With r2SCAN+rVV10, we obtain for the (010) surface of BaPd2Al5 (space group Immm) (11.0 Å film) a work function Φ of 3.57 eV.
With r²SCAN, we obtain for Ta3VW4 (110) (space group P4/mmm) (4.5 Å thick film) a work function Φ of 4.71 eV.
With r2SCAN+rVV10, we obtain for Mn4Co3Ni (100) (space group I4/mmm) (10.0 Å thick film) a work function Φ of 4.45 eV.
Calculations on BaGa3 (10-11) (space group P6_3/mmc) (7.3 Å thick film) with r2SCAN+D3(BJ) yield a work function Φ of 3.36 eV.
With r²SCAN, we obtain for a (001)-oriented film of Ta10Nb (parent-cubic {510} orientation, thickness of about 7 Å, with replacement of the outermost tantalum by titanium) a work function Φ of 3.53 eV.
Calculations on RuRh2NiAl4 (110) (space group P4mm) (4.2 Å thick film) with GGA-PBEsol yield a work function Φ of 4.80 eV.
With r²SCAN, we obtain for a (10-10)-oriented film of Sc3RuPt2 (parent-cubic {211} orientation, thickness of about 12 Å, with replacement of the outermost platinum by iridium) a work function Φ of 3.59 eV.
Calculations on VCr2Pt8 (001) (space group Immm) (5.8 Å thick film) with GGA-PBEsol yield a work function Φ of 5.08 eV.